CdZn₂O₃ [#44], (001) in-plane biaxial strain of -1.5%; HSE06@PBE; calculated E_gap 1.7 eV
W₃MoO₁₂ [#107], (100) in-plane biaxial strain of +1.5%; DFT-PBE; calculated E_gap 0.4 eV
RbLiSr2Cl6 [P4/mmm], at 3 GPa; BLYP; calculated E_gap 4.1 eV
Y2Bi2PCl [P3m1]; r²SCAN+rVV10; calculated E_gap 0.0 eV
SrCaCo₂O₅ [#47], (001)-plane biaxial strain: -2.4%, cell clamped out of plane; DFT-PBEsol; calculated E_gap 0.0 eV
TaNiSi [F-43m], on the lattice of VNiSi; DFT-PBE; calculated E_gap 0.0 eV
Cd₂Ga₂O₅ [#164], under an applied pressure of 4 GPa; PBE0@PBE; calculated E_gap 2.7 eV
NaYGe₂O₆ [#123], under an applied pressure of 4 GPa; HSE06@PBE; calculated E_gap 3.0 eV
BaSnF₆ [#148]; GW (G0W0@PBE); calculated E_gap 9.7 eV
PdNiSi [#156], [1-100] axis strained uniaxially by +0.5%; DFT-PBEsol; calculated E_gap 0.0 eV
Sc₂Ga₂Al₃N₇ [#8], (001) in-plane biaxial strain of -2.4%; DFT-PBEsol; calculated E_gap 2.0 eV
SnPb₃Te₄ [#160]; HSEsol; calculated E_gap 0.2 eV
NbCoAl₂ [#119]; DFT-PBEsol; calculated E_gap 0.0 eV
BaNa₂S₂ [#164], lattice parameters set to BaAg₂S₂ values; HSE06@PBE; calculated E_gap 4.0 eV
PbH₂ [#62]; DFT-PBEsol; calculated E_gap 0.7 eV
rutile GeO2 [P42/mnm], +1.5% biaxial strain in the (110) plane; revPBE; calculated E_gap 0.9 eV [measured: unstrained GeO2 (rutile, P42/mnm): band gap = 4.6 eV]